Calculated properties

Calculations on a sheet of SnSb2Te4 (+0.8% biaxial strain in its plane) with PBE yield a mean nearest-neighbor separation of 3.087 Å, a distance between the outermost atomic planes of 11.05 Å, a shortest Te–X distance (X in the first shell) of 3.022 Å and a longest Te–X distance (X = first-shell neighbor) of 3.215 Å.
Calculations on WSiC2 [P6_3mc, hexagonal] ((11-20) plane strained biaxially by -3%, remaining dimensions unchanged) with PBEsol yield a mean nearest-neighbor separation of 1.884 Å, a shortest Si–X distance (X in the first shell) of 1.827 Å and a longest Si–X distance (X = first-shell neighbor) of 1.881 Å.
Calculations on ReMoO6 [P4212] (on the lattice of WMoO6) with PBEsol yield a mean nearest-neighbor separation of 1.823 Å and an average Re-site bond length (5 nearest neighbors) of 1.851 Å.
Calculations on a nanosheet of PbTiBr6 (uniaxial ε = +3.2% along the shortest lattice translation) with LDA yield a mean nearest-neighbor separation of 2.540 Å, a distance between the outermost atomic planes of 3.012 Å, a shortest Ti–X distance (X in the first shell) of 2.480 Å, a longest Ti–X distance (X = first-shell neighbor) of 2.500 Å and a resulting in-plane strain in the transverse direction of -2.297 %.
With PBE, we obtain for KAuS5 [Ibam, orthorhombic] (+3.6% shear deformation between [010] and [001]) a mean nearest-neighbor separation of 2.299 Å, a shortest Au–X distance (X in the first shell) of 2.319 Å and a longest Au–X distance (X = first-shell neighbor) of 2.320 Å.
Calculations on Cs2GeBrI5 [I4mm] (on the lattice of Cs2SnBrI5) with LDA yield a mean nearest-neighbor separation of 2.959 Å and an average Ge-site bond length (6 nearest neighbors) of 2.709 Å.
With PBE, we obtain for BaSrTi2O6 [P4/mmm] (+2% uniaxial strain along [110], other dimensions held) a mean nearest-neighbor separation of 2.166 Å, a shortest Ti–X distance (X in the first shell) of 1.991 Å and a longest Ti–X distance (X = first-shell neighbor) of 2.035 Å.
Calculations on IrPtGeSi [Pm] (+3.6% biaxial strain in the (001) plane, other dimensions held) with PBE yield a mean nearest-neighbor separation of 2.471 Å, a shortest Si–X distance (X in the first shell) of 2.421 Å and a longest Si–X distance (X = first-shell neighbor) of 3.031 Å.